We ran DFT-PBEsol on ScPO₄ (I4̄, No. 82) (+2.4% biaxial strain in the (001) plane, other dimensions held) (remark: doubtful) and found that its average electron effective mass is 7.32 m₀.
When GeSnF₄ (P4/nmm, No. 129) is calculated with rev-vdW-DF2, the average electron effective mass is 1.24 m₀.
We ran LDA (VWN) on InGa₃SeS₃ (P3m1, No. 156) and found that its average electron effective mass is 0.14 m₀.
When a two-dimensional structure of SnGeSSe (+2% uniaxial strain along a shortest lattice vector) is calculated with WC, the average electron effective mass is 0.16 m₀.
When AlBNAs (P-6m2) is calculated with RPBE+D3, the average electron effective mass is 0.16 m₀.
We ran GFN1-xTB (tight binding) on W₄SeS₇ (Cm, No. 8) (-3% biaxial strain in the (100) plane) (remark: doubtful: it relaxed to a cell whose proportions differ from the given one's by over 8%) and found that its average electron effective mass is 0.57 m₀.
When AlBAs₂ (Pmm2, No. 25) is calculated with DFT (LDA) (remark: doubtful: the gap is so narrow that the bands may be inverted), the average electron effective mass is 0.41 m₀.
We ran PBE+D3(BJ) on Mg₂Br₃I (P3m1, No. 156) and found that its average electron effective mass is 0.29 m₀.
When CdZnSSe (P3m1, No. 156) (-1.5% biaxial strain in the (11-20) plane) is calculated with DFT (r2SCAN), the average electron effective mass is 0.14 m₀.
When Sn₄S₅Se₃ (Cm, No. 8) (-3% biaxial strain in the (001) plane, other dimensions held) is calculated with DFT (LDA) (remark: doubtful: the gap is so narrow that the bands may be inverted), the average electron effective mass is 0.33 m₀.
We ran DFT (LDA) on AsScSeTe₂ (R3m, No. 160) and found that its average electron effective mass is 0.57 m₀.
We ran LAK on Al₂InGaO₆ (R3, No. 146) (at 6 GPa) and found that its average electron effective mass is 0.33 m₀.
We ran r²SCAN+rVV10 on CrSb₂F₁₂ (P1̄, No. 2) and found that its average electron effective mass is 1.01 m₀.
We ran DFT-PBEsol on Ce₂SnO₆ (P3̄m1, No. 164) (remark: doubtful) and found that its average electron effective mass is 2.33 m₀.
We ran SCAN on Cu₄In₃AlO₈ (P2/m, No. 10) (at 6 GPa) and found that its average electron effective mass is 0.52 m₀.
We ran PBE+D3(BJ) on demicheleite-(Cl) (BiSCl) (-1% biaxial strain in the (001) plane) and found that its average electron effective mass is 0.70 m₀.
We ran DFT-PBEsol on CdZn₄S₄Se (R3m, No. 160) (+0.75% biaxial strain in the (0001) plane) and found that its average electron effective mass is 0.14 m₀.
When Ge₂SiN₄ (Cc, No. 9) (+1.12% shear strain between [010] and [001]) is calculated with DFT (r2SCAN), the average electron effective mass is 0.30 m₀.
When Cs₂HgSe₂ (Pbam, No. 55) is calculated with DFT (r2SCAN), the average electron effective mass is 0.48 m₀.
When Al₂PAs (P3m1, No. 156) (on the lattice of Ga2PAs) is calculated with r²SCAN+D3(BJ), the average electron effective mass is 0.39 m₀.
We ran DFT-PBEsol on GeSiO₄ (P2₁, No. 4) and found that its average electron effective mass is 0.67 m₀.
We ran RPBE on LiInO₂ (I4₁/amd, No. 141) (-1.2% biaxial strain in the (001) plane) and found that its average electron effective mass is 0.26 m₀.
We ran DFT (r2SCAN) on Al₃PAs₂ (Imm2, No. 44) (remark: doubtful) and found that its average electron effective mass is 0.32 m₀.
We ran DFT-PBE on Sr₂AlTaO₆ (P4/mmm, No. 123) (remark: doubtful) and found that its average electron effective mass is 0.42 m₀.